DFT results

fluorinated monoclinic HfO2(001), with 7.6 bridging F per nm², then modified (added HF: 0.9 per nm²), recoil ejection of HfF3 from the surface, outward-normal kick to the whole HfF$_3$ group incl. shared ligands, 4 Hf-O and 2 F-Hf bonds to the surface, Hf 1.74 Å below the highest atom, 1.06 nm² cell, 0 K
functional: r2SCAN molecular dynamics
remark: not checked against measurements; may be off, as the trajectory didn't conserve energy well
kinetic energy left in the outward centre-of-mass motion of HfF$_3$(OH) once free of the surface, estimated for a recoil of 11.89 eV: 0.04 eV